Computed values

We ran HSE06 hybrid DFT on an interstitial O atom close to the interface between SiO2 and 4H-SiC(11-20) (1.4 Å into the 4H-SiC from interface 1, bonded to 2 Si at charge +2, bonded to 3 Si at charge -2) (remark: one site in one model; one charge is only metastable; includes a wider rearrangement of the stack; the defect moves or rebonds away from this site; this method missed its lab check; includes rebonding) and found that its vertical (-2 → -1) level relative to the valence band maximum of 4H-SiC is 2.09 eV, its relaxation energy after the vertical transition from charge -2 to -1 is 1.16 eV and its ΔQ (-1/-2) is 6.2 amu^½ Å.
When a vacancy on the Si site near the Al2O3-on-4H-SiC(0001) interface (within the 4H-SiC layer, 4.0 Å from its C-polar (000-1) face adjoining Al2O3 at interface 2, site bonded to 4 C) is calculated with HSE06 hybrid DFT (remark: one site in one model; one charge is only metastable; the defect moves or rebonds away from this site; includes a wider rearrangement of the stack; involves a charge that breaks a bond of the interface's own; not converged with the cell's size; a broken-symmetry spin state; this method missed its lab check; includes rebonding), the vertical (-1 → -2) level relative to the valence band maximum of 4H-SiC is 1.87 eV, the relaxation energy after the vertical transition from charge -1 to -2 is 2.11 eV, the vertical (-2 → -1) level relative to the valence band maximum of 4H-SiC is 1.36 eV and the ΔQ (-1/-2) is 18.6 amu^½ Å.